According to DFT (PBEsol), the (100) face of tetragonal NiCu2Al (space group I-4m2) (film thickness 9.1 Å) has a density of electronic states g(E) within roughly 0.2 eV on either side of the Fermi level of 0.467 states/eV per atom.
At the HSE06 hybrid DFT level, the (010) face of monoclinic Ti2WCu4Al (space group P2_1/m) (film thickness 5.0 Å) (remark: doubtful: the average over energy may be far from the value at the Fermi level itself, and can even change the other way) shows a density of electronic states g(E) within roughly 0.2 eV on either side of the Fermi level of 0.415 states/eV per atom.
At the TM level, the (001) face of monoclinic Mo2As3 (space group P2_1/m) (film thickness 8.6 Å) shows a density of electronic states g(E) within roughly 0.2 eV on either side of the Fermi level of 0.736 states/eV per atom.
At the optB88-vdW level, a (110) film of Pd8In (about 12 Å thick ({100} on the underlying cubic axes)) shows a density of electronic states g(E) within roughly 0.2 eV on either side of the Fermi level of 1.242 states/eV per atom.
At the HSE06 hybrid DFT level, the (11-20) face of hexagonal BaZn (space group P6_3/mmc) (film thickness 11.5 Å) shows a density of electronic states g(E) within roughly 0.2 eV on either side of the Fermi level of 0.657 states/eV per atom.
At the r2SCAN meta-GGA level, a sheet of monoclinic Hf2TaSn2Se10 (space group C2/m) (layer count 1) shows a density of electronic states g(E) within roughly 0.2 eV on either side of the Fermi level of 0.128 states/eV per atom.
According to AM05, the (10-10) face of trigonal Pt3GeBi5 (space group P31m) (film thickness 22.7 Å) has a density of electronic states g(E) within roughly 0.2 eV on either side of the Fermi level of 0.439 states/eV per atom.
According to r2SCAN meta-GGA, a (001) film of HfAg (~13 Å thick, outermost Hf replaced by Ti) has a density of electronic states g(E) within roughly 0.2 eV on either side of the Fermi level of 0.493 states/eV per atom, a spin polarization near the Fermi level of -10.11 % and a maximum spin magnetic moment on a single atom of 1.119 Bohr magnetons.
At the HISS level, the (101) face of tetragonal V3Mo2Rh (space group P4/mmm) (film thickness 8.6 Å) shows a density of electronic states g(E) within roughly 0.2 eV on either side of the Fermi level of 0.466 states/eV per atom.
According to r2SCAN+rVV10, the (010) face of monoclinic Y6PSe3S2 (space group C2/m) (film thickness 5.9 Å) (remark: doubtful) has a density of electronic states g(E) within roughly 0.2 eV on either side of the Fermi level of 0.520 states/eV per atom.
According to HSE06 hybrid DFT, tetragonal HfV2Ga4 (space group I4/mmm) has a density of electronic states g(E) within roughly 0.2 eV on either side of the Fermi level of 0.261 states/eV per atom.
According to HSE06 hybrid DFT, the (010) face of orthorhombic TaAu5 (space group Amm2) (film thickness 4.2 Å) has a density of electronic states g(E) within roughly 0.2 eV on either side of the Fermi level of 0.361 states/eV per atom.
At the HSE06 hybrid DFT level, the (11-20) face of rhombohedral YScPd4Sn2 (space group R-3m) (film thickness 11.6 Å) shows a density of electronic states g(E) within roughly 0.2 eV on either side of the Fermi level of 0.366 states/eV per atom.
At the DFT (PBEsol) level, orthorhombic MnCo2 (space group Cmcm) shows a density of electronic states g(E) within roughly 0.2 eV on either side of the Fermi level of 1.173 states/eV per atom, a Hill-averaged shear modulus GH of 165.4 GPa, a polycrystalline Young's modulus (Hill) of 420.5 GPa, a Hill-averaged Poisson ratio of 0.271, a polycrystalline longitudinal elastic wave velocity vl of 7.399 km/s and a polycrystalline transverse sound velocity of 4.147 km/s.
According to BEEF-vdW, the (100) face of tetragonal CoPdSi (space group P4/nmm) (film thickness 3.5 Å) has a density of electronic states g(E) within roughly 0.2 eV on either side of the Fermi level of 1.116 states/eV per atom, a spin polarization near the Fermi level of -66.25 % and a maximum spin magnetic moment on a single atom of 1.190 Bohr magnetons.
At the OFR2 level, hexagonal Ba2AgAuAs2 (space group P-6m2) shows a density of electronic states g(E) within roughly 0.2 eV on either side of the Fermi level of 0.027 states/eV per atom.
At the HSE06 hybrid DFT level, Mo2GaC (space group R3m) shows a density of electronic states g(E) within roughly 0.2 eV on either side of the Fermi level of 0.355 states/eV per atom and a Fermi-surface average of vF of 6.049 10⁵ m/s.
According to HSE06 hybrid DFT, the (100) face of tetragonal Hf4TiN5 (space group I4/m) (film thickness 7.0 Å) has a density of electronic states g(E) within roughly 0.2 eV on either side of the Fermi level of 0.342 states/eV per atom.
At the optB88-vdW level, a (001) film of Sc3Ga2N5 (roughly 8 Å in thickness, a {110} face of the cubic parent, outermost nitrogen substituted with antimony) shows a density of electronic states g(E) within roughly 0.2 eV on either side of the Fermi level of 0.602 states/eV per atom.
At the DFT-LDA level, a sheet of Zr2NbTe6 (space group C2/m) (1 layer) shows a density of electronic states g(E) within roughly 0.2 eV on either side of the Fermi level of 0.550 states/eV per atom.
At the optB88-vdW level, the (001) surface of RhGa4 (space group P-421c) (6.5 Å film) shows a density of electronic states g(E) within roughly 0.2 eV on either side of the Fermi level of 0.504 states/eV per atom.
According to AM05, the (001) surface of Ti8C2N (space group C2/m) (13.4 Å film) has a density of electronic states g(E) within roughly 0.2 eV on either side of the Fermi level of 0.993 states/eV per atom.
At the mBEEF level, a (10-10) film of Pt (ca. 10 Å thick) shows a density of electronic states g(E) within roughly 0.2 eV on either side of the Fermi level of 1.266 states/eV per atom.
According to HSE06 hybrid DFT, the (001) face of orthorhombic Ti6Ru5Ir (space group Immm) (film thickness 19.4 Å) has a density of electronic states g(E) within roughly 0.2 eV on either side of the Fermi level of 0.381 states/eV per atom.